Calculations on the 6-cation-layer rutile (P42/mnm) GeO2(110) slab in vacuum (2×1, no adsorbates, 2 Y_Ge + 1 V_O / 36 Å², dopants mid-film) with one-shot HSE06 on r2SCAN+rVV10 orbitals and geometries (remark: not checked against measurements; the k-mesh can miss a band edge) yield an ionisation energy (face with the higher vacuum level) of 9.10 eV, an ionisation energy (face with the lower vacuum level) of 8.65 eV, an electron affinity (face with the higher vacuum level) of 5.98 eV, an electron affinity (face with the lower vacuum level) of 5.53 eV and a computed band gap (counting any surface states) of 3.12 eV.
With one-shot HSE06 on r2SCAN+rVV10 orbitals and geometries, we obtain for a free-standing 6-cation-layer (10-11) slab of hexagonal P-3m1 La2O3 (Miller indices referred to a 3.9 × 3.9 × 6.1 Å cell, 2×1 surface cell, 3 H2O adsorbed per 55 Å² cell on each surface) (remark: not checked against measurements; sensitive to the arrangement of H; the k-mesh can miss a band edge) an ionisation energy (mean of both faces) of 6.07 eV, an electron affinity (mean of both faces) of 0.90 eV and a computed band gap (counting any surface states) of 5.18 eV.
With r2SCAN+rVV10, we obtain for an unsupported (110) nanosheet comprising 6 cationic layers of orthorhombic Pbcn-ZrO2 (indices based on a 5.0 × 5.6 × 5.2 Å unit cell, bare surfaces, symmetry preserved) (remark: not checked against measurements; the Pbcn crystal isn't quite a minimum; keeps its phase only while its symmetry is held; the k-mesh can miss a band edge) an ionisation energy (mean of both faces) of 6.47 eV, an electron affinity (mean of both faces) of 2.13 eV and a computed band gap (counting any surface states) of 4.35 eV.
Calculations on an unsupported (111) nanosheet comprising 6 cationic layers of orthorhombic Pca21-Hf0.5Zr0.5O2 (P along c, Hf and Zr in alternate planes, 1×2 periodicity, 2 OH⁻ on the positive polar surface and 2 H⁺ on the negative polar surface, doping 2 La_Hf and 1 V_O per 91 Å², dopant sites in the central layers) with one-shot HSE06 on r2SCAN+rVV10 orbitals and geometries (remark: not checked against measurements; sensitive to the arrangement of H; the k-mesh can miss a band edge) yield an ionisation energy (polarization's positive face) of 7.30 eV, an ionisation energy (polarization's negative face) of 6.67 eV, an electron affinity (polarization's positive face) of 2.19 eV, an electron affinity (polarization's negative face) of 1.55 eV and a computed band gap (counting any surface states) of 5.12 eV.